Simulation summary

## ScTiSbO₆ (P-31c), scandium-site chromium
r2SCAN with HSE06 band edges results
transition level above valence band (0/-1): 3.89 eV
transition level below conduction band (0/-1): 0.55 eV